{"compound": "Ti2HfBa3O9", "space_group": "P-3m1, No. 164", "method": "HSE06+BSE", "electron–hole binding energy of the lowest direct excitonic state [eV]": 0.572, "lowest bright exciton energy [eV]": 3.314, "BSE refractive index at 589 nm": 2.389}
{"compound": "Mg2PN3", "space_group": "Cmc2_1, No. 36", "system": "-1% uniaxial deformation along [001]", "method": "r2SCAN+D3(BJ)", "remark": "without LO-TO splitting", "highest phonon wavenumber at q = 0 (without LO–TO splitting) [cm⁻¹]": 1014}
{"compound": "Lu2S2BrI", "space_group": "Pmm2, No. 25", "method": "HSE06+D3", "theoretical lowest direct band-gap energy E_dir [eV]": 3.622}
{"compound": "LiCu2SbS4", "space_group": "I-42m", "method": "vdW-DF3-opt1", "mean atomic volume [Å3/atom]": 19.8}
{"compound": "TiPtSSe3", "space_group": "Pm", "method": "r2SCAN+D3(BJ)", "lowest optical phonon frequency at Γ (imaginary shown as negative) [cm⁻¹]": 93.65}
{"compound": "Rb2Mg2PAs", "space_group": "P4mm", "method": "PET-OMAD-S (machine-learned potential)", "lowest optical phonon frequency at Γ (imaginary shown as negative) [cm⁻¹]": 70.28}
{"compound": "NiPt2CoSi2", "space_group": "R3m, No. 160", "system": "ε_biax = +0.75% in the (0001) plane", "method": "r2SCAN", "D(E) averaged from about 0.2 eV below to about 0.2 eV above EF [states/eV per atom]": 0.327, "energy difference ΔE with respect to the unstrained lattice [meV per atom]": 1.276, "average in-plane stress (tensile positive) [GPa]": 1.936}
{"compound": "K3FrBr4", "space_group": "Cmmm, No. 65", "method": "PET-MAD-S 1.6 (machine-learned potential)", "remark": "without LO-TO splitting", "highest phonon wavenumber at q = 0 (without LO–TO splitting) [cm⁻¹]": 130}
{"compound": "Ni2Si", "space_group": "Fm-3m, No. 225", "method": "PBEsol+DMFT", "max. long-lived d moment (PM state) [μB]": 0.072, "max. instantaneous d moment [μB]": 0.981, "mass enhancement factor": 1.248}
{"compound": "Cd2TeS", "space_group": "P-4m2", "method": "SCAN+rVV10", "ΔE_mix vs. F-43m CdTe and F-43m CdS [meV per atom]": 37.27}
{"compound": "Zn4HfZr", "space_group": "F-43m, No. 216", "method": "HSE06", "theoretical band gap Eg [eV]": 0.00}
{"compound": "KNaPb2Br6", "space_group": "R3", "method": "r2SCAN", "harmonic average of the effective mass of holes over crystal directions [m0]": 0.557}
{"compound": "SrBaPH", "space_group": "P6_3mc, No. 186", "method": "HSE06", "theoretical band gap Eg [eV]": 2.51}
{"compound": "ZrNbGe2Sb2", "space_group": "P4mm", "method": "r2SCAN", "lattice parameter a [angstrom]": 3.773, "c [angstrom]": 8.482, "mass density [g/cm3]": 7.878, "⟨dNN⟩ [angstrom]": 2.805, "smallest first-neighbour distance of germanium [angstrom]": 2.668, "maximum distance from Ge to its first-shell neighbors [angstrom]": 2.868}
{"compound": "Sc4As3Se", "space_group": "Pm-3m", "method": "r2SCAN+SOC", "formation energy [eV per atom]": -1.72}
{"compound": "CuAu-type InCuSe2", "experimental value": "InCuSe2 (I-42d): thermal conductivity = 0.086 W/(cm K) (273 K), thermal conductivity = 3.7 W/(m K) (298 K); InCuSe2 (chalcopyrite, I-42d): thermal conductivity = 3.7 W/(m K) (300 K)", "method": "PBEsol", "lowest optical phonon frequency at Γ (imaginary shown as negative) [cm⁻¹]": 49.94, "mean phonon thermal conductivity κph at a temperature of 300 K [W m⁻¹ K⁻¹]": 8.545, "κL perpendicular to c at 300 K [W m⁻¹ K⁻¹]": 8.970, "lattice thermal conductivity parallel to c (300 K) [W m⁻¹ K⁻¹]": 7.694, "isotopically pure lattice thermal conductivity κ_pure at 300 K, averaged over x, y and z [W m⁻¹ K⁻¹]": 8.630}
{"compound": "Ba3SiS4O", "space_group": "R3m, No. 160", "method": "r2SCAN+D3(BJ)-ATM", "εs": 11.6}
{"compound": "cubic In2O3", "system": "(001) plane strained biaxially by +2.4%, remaining dimensions unchanged", "method": "PBEsol", "average in-plane stress (tensile positive) [GPa]": 7.683}
{"compound": "Mo2HfWS8", "space_group": "P-6m2, No. 187", "system": "using the WTiMo2S8 cell parameters", "method": "r2SCAN", "D(E) averaged from about 0.4 eV below to about 0.4 eV above EF [states/eV per atom]": 0.096}
{"compound": "In3NPSb", "space_group": "P3m1, No. 156", "method": "HSE06", "theoretical band gap Eg [eV]": 0.00}
{"compound": "Ag2ZnAsS4", "space_group": "I-42m", "method": "PET-OMAD-S (machine-learned potential)", "remark": "without LO-TO splitting", "highest phonon wavenumber at q = 0 (without LO–TO splitting) [cm⁻¹]": 299}
{"compound": "NbZrB4", "space_group": "Pmmm, No. 47", "system": "1/1 superlattice", "method": "WC", "D(E) averaged from about 0.4 eV below to about 0.4 eV above EF [states/eV per atom]": 0.264}
{"compound": "VNa2I3F", "space_group": "Immm, No. 71", "method": "PBEsol", "D(E) averaged from about 0.2 eV below to about 0.2 eV above EF [states/eV per atom]": 0.356, "spin polarization near the Fermi level [%]": 100, "polycrystalline shear modulus in the Voigt-Reuss-Hill approximation [GPa]": 10.53, "Hill Young's modulus EH [GPa]": 28.19, "largest atomic spin magnetic moment [μB]": 2.239, "νH": 0.338}
{"compound": "CuNi2Ta", "space_group": "P4/mmm, No. 123", "method": "MACE-MPA-0 (machine-learned potential)", "remark": "doubtful: the cell is unstable against strain in DFT", "polycrystalline shear modulus in the Voigt-Reuss-Hill approximation [GPa]": 36.24, "Hill Young's modulus EH [GPa]": 102.1, "single-crystal elastic constant C11 [GPa]": 191.5, "single-crystal elastic constant C12 [GPa]": 186.4, "single-crystal elastic constant C13 [GPa]": 170.1, "single-crystal elastic constant C33 [GPa]": 237.4}